Simulation summary

HISS predicts that Al$_{2}$Ga$_{3}$P$_{5}$ [C2] has a theoretical E$_{g}$ of 2.6 eV.